isolated system of one neutral potassium atom and one neutral selenium atom, lowest electronic state found, spin-unrestricted by scalar-relativistic r2SCAN => net number of unpaired spins (0.2 Å apart) 1, net number of unpaired spins (0.25 Å apart) 1, net number of unpaired spins (0.3 Å apart) 1, net number of unpaired spins (0.35 Å apart) 1, net number of unpaired spins (0.4 Å apart) 1, net number of unpaired spins (0.45 Å apart) 3
isolated system of one neutral nitrogen atom and one neutral magnesium atom, lowest electronic state found, spin-unrestricted by scalar-relativistic MP2 (remark: unlike r2SCAN's) => net number of unpaired spins (1.8 Å apart) 3
system of two uncharged O atoms in free space, lowest electronic state found, spin-unrestricted by scalar-relativistic r2SCAN => net number of unpaired spins (0.35 Å apart) 2, net number of unpaired spins (0.4 Å apart) 2, net number of unpaired spins (0.45 Å apart) 2, net number of unpaired spins (0.5 Å apart) 2, net number of unpaired spins (0.6 Å apart) 2, net number of unpaired spins (0.8 Å apart) 2
an isolated pair of neutral Ca and Pd atoms, lowest electronic state found, spin-unrestricted by scalar-relativistic r2SCAN (remark: spin-contaminated, so the true ground state's may differ) => net number of unpaired spins (0.4 Å apart) 0.00, net number of unpaired spins (0.45 Å apart) 0.00
isolated system of one neutral potassium atom and one neutral vanadium atom, lowest electronic state found, spin-unrestricted by scalar-relativistic ωB97M-V (remark: unlike r2SCAN's) => net number of unpaired spins (2 Å apart) 4, net number of unpaired spins (2.2 Å apart) 4
isolated system of one neutral yttrium atom and one neutral platinum atom, lowest electronic state found, spin-unrestricted by scalar-relativistic r2SCAN => net number of unpaired spins (0.35 Å apart) 3, net number of unpaired spins (0.4 Å apart) 3, net number of unpaired spins (0.45 Å apart) 3, net number of unpaired spins (0.5 Å apart) 3, net number of unpaired spins (0.6 Å apart) 3, net number of unpaired spins (0.7 Å apart) 3
an isolated pair of neutral Ir and Hg atoms, lowest electronic state found, spin-unrestricted by scalar-relativistic r2SCAN => net number of unpaired spins (2 Å apart) 1, net number of unpaired spins (2.2 Å apart) 3, net number of unpaired spins (2.4 Å apart) 3, net number of unpaired spins (2.6 Å apart) 3
isolated system of one neutral sulfur atom and one neutral tellurium atom, lowest electronic state found, spin-unrestricted by scalar-relativistic r2SCAN => net number of unpaired spins (1.4 Å apart) 2, net number of unpaired spins (1.5 Å apart) 2, net number of unpaired spins (1.6 Å apart) 2, net number of unpaired spins (1.8 Å apart) 2, net number of unpaired spins (2 Å apart) 2, net number of unpaired spins (2.2 Å apart) 2
isolated system of one neutral lithium atom and one neutral gallium atom, lowest electronic state found, spin-unrestricted by scalar-relativistic r2SCAN => net number of unpaired spins (0.7 Å apart) 2, net number of unpaired spins (0.8 Å apart) 2, net number of unpaired spins (0.9 Å apart) 2, net number of unpaired spins (1 Å apart) 2, net number of unpaired spins (1.1 Å apart) 2, net number of unpaired spins (1.2 Å apart) 2
isolated system of one neutral calcium atom and one neutral thallium atom, lowest electronic state found, spin-unrestricted by scalar-relativistic r2SCAN => net number of unpaired spins (2.2 Å apart) 3, net number of unpaired spins (2.4 Å apart) 3, net number of unpaired spins (2.6 Å apart) 3
isolated system of one neutral chlorine atom and one neutral niobium atom, lowest electronic state found, spin-unrestricted by scalar-relativistic CCSD(T) (remark: unlike r2SCAN's) => net number of unpaired spins (0.35 Å apart) 2, net number of unpaired spins (1.1 Å apart) 0.00, net number of unpaired spins (1.4 Å apart) 2, net number of unpaired spins (1.5 Å apart) 2
isolated system of one neutral thallium atom and one neutral lead atom, lowest electronic state found, spin-unrestricted by scalar-relativistic r2SCAN => net number of unpaired spins (1.6 Å apart) 1, net number of unpaired spins (1.8 Å apart) 1, net number of unpaired spins (2 Å apart) 1, net number of unpaired spins (2.2 Å apart) 3, net number of unpaired spins (2.4 Å apart) 3, net number of unpaired spins (2.6 Å apart) 3
isolated system of one neutral helium atom and one neutral beryllium atom, lowest electronic state found, spin-unrestricted by scalar-relativistic ωB97M-V (remark: unlike r2SCAN's) => net number of unpaired spins (0.125 Å apart) 0.00, net number of unpaired spins (0.6 Å apart) 0.00, net number of unpaired spins (0.7 Å apart) 0.00, net number of unpaired spins (0.8 Å apart) 0.00, net number of unpaired spins (0.9 Å apart) 0.00
isolated system of one neutral manganese atom and one neutral cobalt atom, lowest electronic state found, spin-unrestricted by scalar-relativistic LDA (remark: unlike r2SCAN's) => net number of unpaired spins (0.25 Å apart) 2, net number of unpaired spins (1.2 Å apart) 0.00, net number of unpaired spins (1.3 Å apart) 0.00, net number of unpaired spins (1.8 Å apart) 4
isolated system of one neutral calcium atom and one neutral vanadium atom, lowest electronic state found, spin-unrestricted by scalar-relativistic Hartree-Fock (remark: unlike r2SCAN's) => net number of unpaired spins (0.9 Å apart) 3, net number of unpaired spins (1.1 Å apart) 5, net number of unpaired spins (1.2 Å apart) 5, net number of unpaired spins (1.3 Å apart) 5, net number of unpaired spins (1.4 Å apart) 5, net number of unpaired spins (2.4 Å apart) 3
an isolated pair of neutral S and Sc atoms, lowest electronic state found, spin-unrestricted by scalar-relativistic Hartree-Fock (remark: unlike r2SCAN's) => net number of unpaired spins (0.2 Å apart) 5, net number of unpaired spins (0.4 Å apart) 3, net number of unpaired spins (0.45 Å apart) 3, net number of unpaired spins (0.5 Å apart) 3, net number of unpaired spins (0.8 Å apart) 5, net number of unpaired spins (1.1 Å apart) 3
isolated system of one neutral zirconium atom and one neutral ruthenium atom, lowest electronic state found, spin-unrestricted by scalar-relativistic ωB97M-V (remark: unlike r2SCAN's) => net number of unpaired spins (0.5 Å apart) 0.00, net number of unpaired spins (0.6 Å apart) 0.00, net number of unpaired spins (0.7 Å apart) 0.00
isolated system of one neutral helium atom and one neutral titanium atom, lowest electronic state found, spin-unrestricted by scalar-relativistic r2SCAN => net number of unpaired spins (0.05 Å apart) 6, net number of unpaired spins (0.07 Å apart) 6, net number of unpaired spins (0.1 Å apart) 6, net number of unpaired spins (0.125 Å apart) 4, net number of unpaired spins (0.15 Å apart) 4, net number of unpaired spins (0.2 Å apart) 4
isolated system of one neutral bromine atom and one neutral lanthanum atom, lowest electronic state found, spin-unrestricted by scalar-relativistic PBE0 (remark: unlike r2SCAN's) => net number of unpaired spins (0.45 Å apart) 0.00, net number of unpaired spins (1.3 Å apart) 2, net number of unpaired spins (1.8 Å apart) 0.00, net number of unpaired spins (2 Å apart) 0.00, net number of unpaired spins (2.2 Å apart) 0.00
isolated system of one neutral copper atom and one neutral lutetium atom, lowest electronic state found, spin-unrestricted by scalar-relativistic CCSD(T) (remark: unlike r2SCAN's) => net number of unpaired spins (1.8 Å apart) 0.00
isolated system of one neutral vanadium atom and one neutral krypton atom, lowest electronic state found, spin-unrestricted by scalar-relativistic LDA (remark: unlike r2SCAN's) => net number of unpaired spins (1.4 Å apart) 3, net number of unpaired spins (1.5 Å apart) 3
an isolated pair of neutral Ga atoms, lowest electronic state found, spin-unrestricted by scalar-relativistic r2SCAN => net number of unpaired spins (0.6 Å apart) 0.00, net number of unpaired spins (0.7 Å apart) 0.00, net number of unpaired spins (0.8 Å apart) 0.00, net number of unpaired spins (0.9 Å apart) 2, net number of unpaired spins (1 Å apart) 2, net number of unpaired spins (1.1 Å apart) 2
isolated system of one neutral silicon atom and one neutral iron atom, lowest electronic state found, spin-unrestricted by scalar-relativistic r2SCAN => net number of unpaired spins (0.2 Å apart) 2, net number of unpaired spins (0.25 Å apart) 2, net number of unpaired spins (0.3 Å apart) 0.00, net number of unpaired spins (0.35 Å apart) 0.00, net number of unpaired spins (0.4 Å apart) 0.00, net number of unpaired spins (0.45 Å apart) 0.00
isolated system of one neutral nickel atom and one neutral bromine atom, lowest electronic state found, spin-unrestricted by scalar-relativistic r2SCAN => net number of unpaired spins (2 Å apart) 1